Calculated properties

compound & symmetry & experiment & functional & remark & E$_f$ [eV atom⁻¹] \\
\hline
ordered Mg$_{0.25}$Zn$_{0.75}$S$_{0.75}$Te$_{0.25}$ & P3m1 & - & BEEF-vdW & - & -0.88 \\
Lu$_2$MgO$_4$ & Imma & - & BEEF-vdW & - & -3.29 \\
MnSe$_2$V & P-4m2 & - & DFT-LDA & doubtful: it includes the strain energy of another functional's geometry & -0.43 \\
SrLiO2 & P4/mmm & - & HSE & doubtful: it includes the strain energy of another functional's geometry & -1.70 \\
As$_2$SnZn & R3m & As2SnZn (I-42d): formation enthalpy -58.6 kJ/mol & PET-MAD-S 1.6 (machine-learned potential) & - & -0.23 \\
S$_5$Te$_3$V$_3$Zr & P3m1 & - & r²SCAN & doubtful: it includes the strain energy of another functional's geometry & -0.94 \\
C$_3$GeSi & Cm & - & vdW-DF-cx & doubtful: it includes the strain energy of another functional's geometry & 0.75 \\
NaScTe$_2$ & P-42$_1$m & - & AM05 & - & -1.01 \\
Cu$_3$Fe & P4/mmm & - & TM & - & 0.19 \\
Cu3SbSe4 & I-42m & formation enthalpy -178.6 kJ/mol (298 K, EMF) & r²SCAN & - & -0.23 \\
NaScGeBr₃Cl₃ & P1 & - & PET-MAD-S 1.6 (machine-learned potential) & - & -1.72 \\
CaMgSi & F-43m & - & r²SCAN & - & -0.41 \\